DFT results

Q: What does r2SCAN+U give for monoclinic Mo3(PO4)4 (P21/c, #14)?
A: The magnetisation is 0.23 T.